monoclinic Hf₀.₅Zr₀.₅O₂, space group P21/c, with Sn substituted on 6.25% of the cation sublattice, clamped to the polar phase's (111) plane at -2% biaxial strain, in its own lowest orientation, one quasi-random Hf15Zr15Sn2O64 cell / r2SCAN+rVV10 (remark: the monoclinic phase is strongly distorted) / effective coordination number of tin: 5.8 / mean bond distance of Sn to its bonded neighbours: 2.063 Å / effective coordination number of hafnium: 6.4 / mean bond distance of Hf to its bonded neighbours: 2.110 Å / effective coordination number of zirconium: 6.3 / mean bond distance of Zr to its bonded neighbours: 2.120 Å
tin-doped ZrO₂ in the polar Pca2_1 phase, Sn on 6.25% of cation sites, clamped to the polar phase's (001) plane at 0% biaxial strain, in its own lowest orientation, one quasi-random Zr30Sn2O64 cell / r2SCAN+rVV10 / effective coordination number of tin: 6.4 / mean bond distance of Sn to its bonded neighbours: 2.112 Å / effective coordination number of zirconium: 6.7 / mean bond distance of Zr to its bonded neighbours: 2.146 Å / effective coordination number of oxygen: 3.4 / mean bond distance of O to its bonded neighbours: 2.143 Å